Calculated properties

crystal; space group; functional; mass loss as H₂ in the first decomposition step [%]
CaY3H8; Pm-3m; r2SCAN; 0.64
Li₁₈Rh₄Be₃H₁₅; I4mm, No. 107; r2SCAN; 2.61
Li3CoH6; C2/m; r2SCAN; 3.52
NaFeAlH₆; F4̄3m, No. 216; r2SCAN; 3.60
NaAlH4; Imma; r2SCAN; 2.24
BaSiH₆; R3̄m, No. 166; r2SCAN; 2.35
SrCa₂H₆; Pnma, No. 62; r2SCAN; 1.16
LiAlH₄; Pnc2, No. 30; r2SCAN; 5.31
LaYH₄; I4₁/amd, No. 141; r2SCAN; 0.87
BeH(BH4); I212121; r2SCAN; 8.78